{"compound": "GaAs(110) (clean surface)", "system": "surface As atom (bonded to 3 Ga, and to Si of the adsorbate; 0.4 Å below the adsorbate-free surface's top heavy atom) beside reacted SiCl4 (split into Cl3Si (on As) and Cl (on Ga)), adsorbate coverage of 0.74 per nm²", "method": "r2SCAN ΔSCF on r2SCAN+rVV10 geometries", "remark": "its lab check passed, but had no case like this; other products may be lower", "core-level As 3d5/2 binding-energy shift (relative to the substrate's own line) [eV]": 0.64, "initial-state part of the As 3d5/2 shift (relative to the substrate's own line) [eV]": 0.40, "final-state (screening) part of the As 3d5/2 shift (relative to the substrate's own line) [eV]": 0.24}
{"compound": "gaseous triethoxyarsine (As(OEt)3)", "system": "As atom (bonded to 3 O), free molecule", "method": "PBEsol ΔSCF on r2SCAN+rVV10 geometries", "remark": "its lab check passed, but lacked some of these elements", "core-level As 3d5/2 binding-energy shift (relative to As bonded to 3 H in gaseous AsH3) [eV]": 0.43}